Calculations on titanium at the tin position (TiSn) in tetragonal rutile SnO2 (charge +1, spin 1/2, about C2v symmetry, nucleus: Ti with 6 O at 1.85 to 2.21 Å, part of the defect, 2.21 Å from the atom with the most spin) with DD-PBE0 on HSE06 geometries (remark: not checked against measurements) yield a quadrupole coupling eQVzz/h of ⁴⁷Ti of -23.4 MHz.

With PBEsol on HSE06 geometries, we obtain for a defect pair of a nitrogen-site vacancy and titanium at the silicon position (VN–TiSi) in β-Si3N4 (No. 176) (charge -3, spin 1, on the N site with 3 Si at a mean 1.74 Å, about Cs symmetry, nucleus: Ti with 3 N at 2.02 to 2.11 Å and 2 Si at 2.48 Å, part of the defect and with the most spin) (remark: not checked against measurements; the ground state is unsure) a quadrupole coupling eQVzz/h of ⁴⁷Ti of 43.9 MHz.